DFT results

Task: estimate the transition-state theory on ωB97M-V//r2SCAN+rVV10 result for the reaction [C4H9S]* + MoO2Cl2 → Cl* + [C4H9S]MoO2Cl at a full inhibitor layer of butanethiol (bound by BuSH + F* → C4H9S* + HF; 4.2 per nm²), less one molecule per cell, on amorphous HfO2 with 6.7 F per nm² (1.19 nm² cell, gas at 10 Pa) (remark: not checked against measurements; from a constrained structure, not a true saddle; one patch of a glass that a learned potential made; the slab has a lower form; the true top may be higher; with estimated vibrations).
Answer: Arrhenius activation energy of the reaction from the adsorbed state (400 °C) 0.81 eV, log10 of the rate constant of the reaction from the adsorbed state in s⁻¹ (400 °C) 7.2 and log10 of the reaction probability per collision (400 °C) -3.3

Task: estimate the transition-state theory on optB88-vdW//r2SCAN+rVV10 result for the reaction HfCp2Me2 → C12H15Hf* + H* (by C-H scission; HfCp2Me2 = bis(cyclopentadienyl)dimethylhafnium) at a full inhibitor layer of trimethoxy(propyl)silane (bound by Si(nPr)(OMe)3 → SiC6H15O3* + ½ H2; 1.9 per nm²), less one molecule per cell, on pristine Ru(0001) (1.57 nm² cell, gas at 10 Pa) (remark: not checked against measurements; with estimated vibrations).
Answer: Arrhenius activation energy of the reaction from the adsorbed state (250 °C) 0.42 eV, log10 of the rate constant of the reaction from the adsorbed state in s⁻¹ (250 °C) 9.0, log10 of the reverse rate constant in s⁻¹ (250 °C) 4.5 and log10 of the reaction probability per collision (250 °C) 0.0

Q: What does transition-state theory on r2SCAN+rVV10 give for the reaction Al(iBu)3 → C12H26Al* + H* (by C-H scission; Al(iBu)3 = triisobutylaluminium) at a full inhibitor layer of butanethiol (bound by BuSH → C4H9S* + ½ H2; 6.1 per nm²), less one molecule per cell, on pristine W(110) (1.48 nm² cell, gas at 10 Pa) (remark: not checked against measurements; an unconfirmed saddle; the reference layer relaxed to a lower form; with estimated vibrations)?
A: The Arrhenius activation energy of the reaction from the adsorbed state (250 °C) is 1.03 eV, the log10 of the prefactor of the reaction from the adsorbed state in s⁻¹ (250 °C) is 11.8, the log10 of the rate constant of the reaction from the adsorbed state in s⁻¹ (250 °C) is 1.8, the log10 of the reverse rate constant in s⁻¹ (250 °C) is 7.8 and the log10 of the reaction probability per collision (250 °C) is -11.7.

Task: estimate the transition-state theory on optB88-vdW//r2SCAN+rVV10 result for the reaction C5H7N2* + H2 → IMe + H* at a full inhibitor layer of 1,3-dimethylimidazol-2-ylidene (bound by IMe → C5H7N2* + ½ H2; 3.4 per nm²) on bare Cu(111) (1.48 nm² cell, gas at 10 Pa) (remark: r2SCAN+rVV10 missed its lab check on layers' densities and losses; a higher saddle may lie on the way).
Answer: Arrhenius activation energy of the reaction from the adsorbed state (250 °C) 0.99 eV, log10 of the rate constant of the reaction from the adsorbed state in s⁻¹ (250 °C) 0.9, log10 of the reverse rate constant in s⁻¹ (250 °C) -1.7 and log10 of the reaction probability per collision (250 °C) -11.4

Task: estimate the transition-state theory on optB88-vdW//r2SCAN+rVV10 result for the reaction O-[C10H23Si]* + HfCp(NMe2)3 → O-Hf(C5H5)(NMe2)2* + [C10H23Si]NMe2 (HfCp(NMe2)3 = (cyclopentadienyl)tris(dimethylamido)hafnium) at a full inhibitor layer of (dimethylamino)dimethyl(octyl)silane (bound by SiMe2(nOct)(NMe2) + H* → SiC10H23* + C2H7N; 2.8 per nm²) on amorphous SiO2 with 4.1 OH per nm² (1.45 nm² cell, gas at 10 Pa) (remark: not checked against measurements; a higher saddle may lie on the way; an unconfirmed saddle; one patch of a glass that a learned potential made; the slab has a lower form; with estimated vibrations).
Answer: Arrhenius activation energy of the reaction from the adsorbed state (250 °C) 3.90 eV, log10 of the rate constant of the reaction from the adsorbed state in s⁻¹ (250 °C) -27.3 and log10 of the reaction probability per collision (250 °C) -33.6

Q: What does transition-state theory on r2SCAN+rVV10 give for the reaction Ru(tmm)(CO)3 → Ru(tmm)(CO)2* + CO* (Ru(tmm)(CO)3 = tricarbonyl(trimethylenemethane)ruthenium) at a full inhibitor layer of iodoethane (bound by EtI → C2H5* + I*; 1.7 per nm²), less one molecule per cell, on bare TiN(100) slab (1.78 nm² cell, gas at 10 Pa) (remark: not checked against measurements; an unconfirmed saddle; its electronic state is in doubt; with estimated vibrations)?
A: The Arrhenius activation energy of the reaction from the adsorbed state (250 °C) is 0.74 eV, the log10 of the prefactor of the reaction from the adsorbed state in s⁻¹ (250 °C) is 13.1, the log10 of the rate constant of the reaction from the adsorbed state in s⁻¹ (250 °C) is 5.9, the log10 of the reverse rate constant in s⁻¹ (250 °C) is -0.3 and the log10 of the forward rate per site in s⁻¹, ignoring the reverse reaction (250 °C) is 2.0.

Task: estimate the transition-state theory on optB88-vdW//r2SCAN+rVV10 result for the reaction C4H10O3P* + H2 → BuPO3H2 + H* at a full inhibitor layer of butylphosphonic acid (bound by BuPO3H2 + OH* → PC4H10O3* + H2O; 3.4 per nm²) on a-MoO₃ with 4.1 OH/nm² (Mo native oxide model) (1.46 nm² cell, gas at 10 Pa) (remark: r2SCAN+rVV10 missed its lab check on layers' densities and losses; an upper limit; from a constrained structure, not a true saddle; one patch of a glass that a learned potential made; the reference surface relaxed to a lower form; with estimated vibrations).
Answer: Arrhenius activation energy of the reaction from the adsorbed state (250 °C) 1.50 eV, log10 of the rate constant of the reaction from the adsorbed state in s⁻¹ (250 °C) -2.8 and log10 of the reaction probability per collision (250 °C) -16.5

Task: estimate the transition-state theory on rev-vdW-DF2//r2SCAN+rVV10 result for the reaction RuEt(CO)2* + H2 → RuH(CO)2* + C2H6 on amorphous Al2O3 with 7.2 OH per nm², carrying the product of O-H* + RuCpEt(CO)2 → O-RuEt(CO)2* + CpH (1.11 nm² cell, gas at 10 Pa) (remark: not checked against measurements; a higher saddle may lie on the way; one patch of a glass that a learned potential made; the precursor's own reaction is doubtful; the slab has a lower form).
Answer: Arrhenius activation energy of the reaction from the adsorbed state (250 °C) 0.64 eV, log10 of the rate constant of the reaction from the adsorbed state in s⁻¹ (250 °C) 3.7, log10 of the reverse rate constant in s⁻¹ (250 °C) 3.3 and log10 of the reaction probability per collision (250 °C) -9.0